| Formula | Symmetry | Case | Theory | Remark | Result |
|---|---|---|---|---|---|
| Al1 In2 N3 | Cmc2$_{1}$, orthorhombic | In-site Mg (Mg$_{\mathrm{In}}$), in equilibrium with the phases into which the crystal would decompose | r²SCAN with HSE06 band edges | further charges may be stable | formation energy at the VBM for charge state 0 1.77 eV; formation energy at the VBM for charge state -1 2.19 eV |
| Cu2 In2 S5 Zn1 | Cm, monoclinic | Zn vacancy (V$_{\mathrm{Zn}}$), in the growth that favours it most | r²SCAN with HSE06 band edges | further charges may be stable | formation energy at the VBM for charge state -1 1.05 eV; formation energy at the VBM for charge state -2 1.96 eV |
| orthorhombic As$_{2}$O$_{5}$ | - | interstitial H (H$_{\mathrm{i}}$), in equilibrium with the phases into which the crystal would decompose | r²SCAN with HSE06 band edges | further charges may be stable | formation energy at the VBM for charge state +1 -1.84 eV; formation energy at the VBM for charge state -1 6.22 eV |
| moganite (SiO$_{2}$) | - | Si-site B (B$_{\mathrm{Si}}$), site 8f at 0.17 0.25 0.15, in the growth that favours it most | r²SCAN with HSE06 band edges | further charges may be stable | formation energy at the VBM for charge state 0 1.68 eV; formation energy at the VBM for charge state -1 4.60 eV |
| double perovskite Ba$_{2}$TmNbO$_{6}$ | - | interstitial H (H$_{\mathrm{i}}$), in the growth that favours it most | r²SCAN with HSE06 band edges | - | formation energy at the VBM for charge state +1 -1.49 eV; formation energy at the VBM for charge state -1 6.25 eV |
| Cd2 Hg1 Te3 | Cmc2$_{1}$, orthorhombic | Hg-on-Cd antisite defect (Hg$_{\mathrm{Cd}}$), in the growth that favours it most | r²SCAN+rVV10 with HSE06 band edges | - | formation energy at the VBM for charge state +2 0.97 eV; formation energy at the VBM for charge state 0 0.01 eV |
| Rh1 S3 Sb1 | Pnma, orthorhombic | S self-interstitial (S$_{\mathrm{i}}$), in the growth that favours it most | r²SCAN with HSE06 band edges | further charges may be stable | formation energy at the VBM for charge state 0 1.78 eV; formation energy at the VBM for charge state -2 4.24 eV |
| Al1 O6 Sb1 Sn1 | P-31c, trigonal | Al vacancy (V$_{\mathrm{Al}}$), in the growth that favours it most | r²SCAN with HSE06 band edges | further charges may be stable | formation energy at the VBM for charge state +2 4.18 eV; formation energy at the VBM for charge state +1 4.78 eV; formation energy at the VBM for charge state 0 6.11 eV; formation energy at the VBM for charge state -1 7.75 eV; formation energy at the VBM for charge state -2 9.49 eV; formation energy at the VBM for charge state -3 12.02 eV |